DFT results

r²SCAN predicts that MoWTa (#107) has a density of 15.58 g/cm³, an energy above competing phases of 7 meV/atom, a cohesive energy of 7.32 eV/atom and a states at Fermi level of 0.36 per eV per atom.
r²SCAN predicts that PdNi (#166) has a density of 10.56 g/cm³, an energy above competing phases of 66 meV/atom, a cohesive energy of 4.33 eV/atom and a states at Fermi level of 1.15 per eV per atom.
r²SCAN+rVV10 gives Sn2PdCaO6 (#65) a density of 6.37 g/cm³, an energy above competing phases of 22 meV/atom and a cohesive energy of 5.06 eV/atom.
r²SCAN+U gives CuY3O6 (#2) a density of 5.50 g/cm³ and an energy above competing phases of 34 meV/atom.